Al5P2As3 [I-4m2] / PBEsol (remark: doubtful) / electron effective mass: 0.36 electron masses
YNbO4 [P2/c] / PBE (remark: doubtful: it includes the strain energy of another functional's geometry) / formation energy: -3.19 eV per atom
Fe3Sn [Fm-3m], (110) surface, 8.4 Å film / rev-vdW-DF2 / work function: 4.74 eV
CdO (cadmium monoxide), slab cut parallel to the (110) plane, t ≈ 14 Å, outermost Cd atoms replaced with Cu / PBE / work function: 5.49 eV